{"formula": "gas-phase dissociative electron attachment e⁻ + P(NH2)(NHtBu)2 → P(NH2)(NHtBu)⁻ + NHtBu", "xc": "PBE0-D3(BJ)//ωB97X-D3(BJ)", "remark": "not checked against measurements", "thermochemical threshold energy at 0 K [eV]": 2.71}
{"formula": "gas-phase ion-pair formation e⁻ + RhCp(vtms) → Rh(vtms)⁺ (rearranged) + Cp⁻ + e⁻", "case": "vtms: vinyltrimethylsilane", "xc": "PBE0-D3(BJ)//ωB97X-D3(BJ)", "remark": "not checked against measurements", "thermochemical threshold energy at 0 K [eV]": 8.04}
{"formula": "gas-phase ion-pair formation e⁻ + Si(OMe)3(acac) → Si(OMe)3⁺ + acac⁻ + e⁻", "case": "acac: acetylacetonato", "xc": "r²SCAN-D4//ωB97X-D3(BJ)", "remark": "not checked against measurements", "thermochemical threshold energy at 0 K [eV]": 7.71}
{"formula": "gas-phase dissociative ionization e⁻ + HfCp(OH)2 → Hf(OH)2⁺ + Cp + 2 e⁻", "xc": "CCSD(T)//ωB97X-D3(BJ)", "remark": "not checked against measurements", "thermochemical threshold energy at 0 K [eV]": 10.85}
{"formula": "gas-phase dissociative ionization e⁻ + Hf(NHMe)(NMe2)3 → Hf(NHMe)(NMe2)2 + NMe2⁺ (rearranged) + 2 e⁻", "xc": "ωB97M-V//ωB97X-D3(BJ)", "remark": "not checked against measurements", "thermochemical threshold energy at 0 K [eV]": 9.87}
{"formula": "the gas-phase dissociative ionization e⁻ + Mo(C2Me2)(CO)5 → Mo(CO)5 + MeC≡CMe⁺ + 2 e⁻", "case": "C2Me2: 2-butyne", "xc": "r²SCAN-D4//ωB97X-D3(BJ)", "remark": "not checked against measurements", "thermochemical threshold energy at 0 K [eV]": 10.12}
{"formula": "gas-phase dissociative electron attachment e⁻ + GeCl2(NMe2) → GeCl(NMe2) + Cl⁻", "xc": "CCSD(T)//ωB97X-D3(BJ)", "remark": "not checked against measurements", "thermochemical threshold energy at 0 K [eV]": -1.63}
{"formula": "gas-phase ion-pair formation e⁻ + HfF2(NMe2) → HfF2⁻ + NMe2⁺ (rearranged) + e⁻", "xc": "ωB97M-V//ωB97X-D3(BJ)", "remark": "not checked against measurements", "thermochemical threshold energy at 0 K [eV]": 8.76}
{"formula": "gas-phase dissociative electron attachment e⁻ + BPhCl2 → BPhCl⁻ + Cl", "xc": "CCSD(T)//ωB97X-D3(BJ)", "remark": "not checked against measurements; a ground state's spin is unsure", "thermochemical threshold energy at 0 K [eV]": 4.33}
{"formula": "gas-phase ion-pair formation e⁻ + PtCp2 → PtCp⁺ + Cp⁻ + e⁻", "xc": "B2GP-PLYP-D3(BJ)//ωB97X-D3(BJ)", "remark": "not checked against measurements; a ground state's spin is unsure", "thermochemical threshold energy at 0 K [eV]": 8.84}
{"formula": "gas-phase ion-pair formation e⁻ + Zr(NMe2)3(SMe) → Zr(NMe2)2(SMe)⁺ + NMe2⁻ + e⁻", "xc": "PBE0-D3(BJ)//ωB97X-D3(BJ)", "remark": "not checked against measurements", "thermochemical threshold energy at 0 K [eV]": 8.82}
{"formula": "the gas-phase dissociative ionization e⁻ + Nb(iPr)F4 → Nb(iPr)F3⁺ + F + 2 e⁻", "xc": "r²SCAN-D4//ωB97X-D3(BJ)", "remark": "not checked against measurements", "thermochemical threshold energy at 0 K [eV]": 12.51}
{"formula": "gas-phase dissociative ionization e⁻ + Pt(CO)2(NMe3) → Pt(CO)(NMe3)⁺ + CO + 2 e⁻", "xc": "B2GP-PLYP-D3(BJ)//ωB97X-D3(BJ)", "remark": "not checked against measurements", "thermochemical threshold energy at 0 K [eV]": 8.49}
{"formula": "gas-phase dissociative electron attachment e⁻ + AlMe3(PMe3) → AlMe2(PMe3) + CH3⁻", "xc": "CCSD(T)//ωB97X-D3(BJ)", "remark": "not checked against measurements", "thermochemical threshold energy at 0 K [eV]": 3.50}
{"formula": "the gas-phase dissociative ionization e⁻ + Si(OMe)3(dmp) → Si(OMe)2(dmp) + OCH3⁺ (rearranged) + 2 e⁻", "case": "dmp: 3-dimethylaminopropyl", "xc": "r²SCAN-D4//ωB97X-D3(BJ)", "remark": "not checked against measurements", "thermochemical threshold energy at 0 K [eV]": 12.16}
{"formula": "gas-phase dissociative electron attachment e⁻ + Cu(nacnac)(C2H4) → Cu(C2H4) + nacnac⁻", "case": "nacnac: N,N'-dimethyl-2,4-pentanediiminato", "xc": "PBE0-D3(BJ)//ωB97X-D3(BJ)", "remark": "not checked against measurements", "thermochemical threshold energy at 0 K [eV]": 2.93}